Calculated properties

When Ge DB with Ge_2O backbonding near the SiO₂/Ge(001) interface (0.6 Å into the Ge from interface 1, total charge +1, reaction: Ge-H + H in a bond of the channel → bare Ge + H2) is calculated with r²SCAN (remark: one path at one site in one model; an end point may not be fully relaxed; r2SCAN's zero-point terms may not suit the hybrids; not checked against measurements), the ETS − [E(DB⁰) + E(H₂, gas) + E(h⁺ at Ge VBM)] is 0.86 eV.